DFT results

Calculations on a MgZnSi$_{2}$P$_{4}$(001) slab (I$\bar{4}$) (terminated by a half-occupied layer of P, with ZnSi beneath, from the bulk band edges) with DFT (r2SCAN) yield a conduction band minimum below the vacuum level of 4.46 eV.
Calculations on the (100) surface of Ge7Si9 (Pm) (ending in Ge3Si over GeSi3, from the bulk band edges) with DFT (r2SCAN) yield a conduction band minimum below the vacuum level of 4.22 eV.
With DFT (r2SCAN), we obtain for a kesterite-type Cu$_{2}$MgSnSe$_{4}$(001) slab (terminated by Cu (out of CuSn), with 2 Se beneath, from the bulk band edges) a conduction band minimum below the vacuum level of 5.98 eV.
With r2SCAN+U, we obtain for a WMoF$_{6}$(01$\bar{1}$2) slab (R$\bar{3}$) (terminated by a half-occupied layer of F, with 2 F and WMo beneath, from the bulk band edges) a conduction band minimum below the vacuum level of 2.50 eV.
Calculations on a BaGeSi$_{3}$O$_{9}$(11$\bar{2}$0) slab (P$\bar{6}$c2) (terminated by a half-occupied layer of Si$_{2}$O$_{6}$, with Si beneath, from the bulk band edges) with DFT (r2SCAN) yield a conduction band minimum below the vacuum level of 3.65 eV.
With DFT (r2SCAN), we obtain for a MgZnZrO$_{4}$(101) slab (Imma) (terminated by a half-occupied layer of Mg, with Zn beneath, from the bulk band edges) a conduction band minimum below the vacuum level of 1.30 eV.
Calculations on a HgZn$_{3}$Se$_{4}$(110) slab (Pmn2$_{1}$) (Se-terminated, with Zn and Se beneath, from the bulk band edges) with r2SCAN+rVV10 yield a conduction band minimum below the vacuum level of 4.63 eV.
Calculations on the (100) surface of CdZn3O4 (Pmn21) (ending in CdZnO2 over O, from the bulk band edges) with DFT (r2SCAN) yield a conduction band minimum below the vacuum level of 4.88 eV.
Calculations on an Ag$_{2}$CdSiSe$_{2}$S$_{2}$(010) slab (Fmm2) (terminated by a half-occupied layer of Ag, with Se beneath, from the bulk band edges) with DFT (r2SCAN) yield a conduction band minimum below the vacuum level of 4.86 eV.
With r2SCAN+rVV10, we obtain for an Al$_{2}$Te$_{2}$Se(130) slab (Imm2) (Al-terminated, with Te beneath, from the bulk band edges) a conduction band minimum below the vacuum level of 4.27 eV.
With hybrid DFT (HSE06), we obtain for a Ruddlesden-Popper Ba$_{2}$SnO$_{4}$(110) slab (terminated by a half-occupied layer of O, with Ba$_{2}$SnO$_{2}$ beneath, from the bulk band edges) a conduction band minimum below the vacuum level of 2.19 eV.
With hybrid DFT (HSE06), we obtain for the (110) surface of AgZn2GaS4 (I-42m) (ending in S over 2 Zn, from the bulk band edges) a conduction band minimum below the vacuum level of 4.06 eV.
With r2SCAN+rVV10, we obtain for the (210) surface of Ba4TiAs4 (P-43n) (ending in BaAs (out of Ba5As) over 3 Ba (out of Ba5As), BaAs, BaAs5, Ti, Ba5As (out of Ba5As2) and Ba2As5, from the bulk band edges) a conduction band minimum below the vacuum level of 1.99 eV.
Calculations on the (11-20) surface of CsIO3 (R3m) (ending in O over CsIO, from the bulk band edges) with hybrid DFT (HSE06) yield a conduction band minimum below the vacuum level of 2.63 eV.
With hybrid DFT (HSE06), we obtain for a Ca$_{2}$V$_{3}$O$_{8}$(100) slab (C2/m) (Ca-terminated, with 4 O beneath, from the bulk band edges) a conduction band minimum below the vacuum level of 1.01 eV.
With hybrid DFT (HSE06), we obtain for a zinc blende MnSe(110) slab (MnSe-terminated, with MnSe beneath, from the bulk band edges) a conduction band minimum below the vacuum level of 3.43 eV.